HISS gives a 2D sheet of ordered ReS0.5SeTe0.5 in P-1, triclinic (2-layer) an electron affinity of 3.9 eV.
r²SCAN predicts that a neutral N-site vacancy (VN) in GaCa3N in Pm-3m, cubic (35-atom cell, chemical potentials of the pure elements) has a formation enthalpy of 1.8 eV.
r²SCAN gives K4CdBi2 in R-3m (remark: doubtful) a m_h* (harmonic average over directions) of 1.362 m₀.
MS1 gives a neutral Sb-site vacancy (VSb) in CoTi6Sb2 in P-62m, hexagonal (27-atom cell, chemical potentials of the pure elements) (remark: doubtful: it includes the strain energy of another functional's geometry) a formation enthalpy of 4.0 eV.
r²SCAN gives a neutral W-site vacancy (VW) (next to 3 Mo, 4 Ta and 7 W) in MoW4Ta2 in R-3m, rhombohedral (28 atoms per supercell) a D(E) averaged from about 0.4 eV below to about 0.4 eV above E_F of 0.517 states/eV per atom.
HSEsol predicts that BeNa2S2 in C2/c, monoclinic has a calculated maximum gap around the Fermi energy of 4.479 eV and a calculated energy of the lowest unoccupied state relative to the highest occupied state of 4.479 eV.
GGA-PBEsol gives the (11-20) facet of AlIn4N3P2 in R3m, rhombohedral (3.7 Å thick film) an ionisation energy of 5.3 eV.
In the lab, Mg2GeO4 (spinel, Fd-3m) shows an optical gap of 5.1 eV (film, spectroscopic ellipsometry). GGA-PBEsol predicts that Mg2GeO4 (magnesium orthogermanate) in Pbam, orthorhombic (remark: doubtful: this method may have relaxed the cell to another structure than the given one) has a calculated bandgap energy of 3.3 eV.
B1WC gives Pb6S4SeTe in Cm, monoclinic a calculated maximum gap around the Fermi energy of 1.589 eV and a calculated energy of the lowest unoccupied state relative to the highest occupied state of 1.589 eV.
TASK gives a (010)-oriented film of HgCd2Te3 (thickness ≈ 14 Å, indexed as {110} in the underlying cubic cell, Se substituted for the outermost Te) an electron affinity of 3.9 eV.
GGA-PBEsol predicts that the (11-20) surface of AuSn2Bi in R-3m (6.4 Å film) has a calculated bandgap energy of 0.0 eV.
GGA-PBEsol predicts that AgZr2Sc6 in P-62m, hexagonal has a formation enthalpy of -0.1 eV atom⁻¹.
LDA gives ordered In0.25Al0.75N in R3m, rhombohedral (remark: doubtful: it includes the strain energy of another functional's geometry) a formation enthalpy of -1.3 eV atom⁻¹.
r²SCAN predicts that the (11-20) facet of PtLa2Ba in R-3m, rhombohedral (10.6 Å thick film) has a work function φ of 2.6 eV.
optPBE-vdW gives the (11-20) facet of In5N3P2 in R3m, rhombohedral (7.5 Å thick film) (remark: doubtful: it includes the strain energy of another functional's geometry) an E_surf of 0.7 J m⁻².
r²SCAN gives the (100) facet of Al2PdFe2B2 in Cmmm, orthorhombic (5.8 Å thick film) a work function φ of 4.4 eV.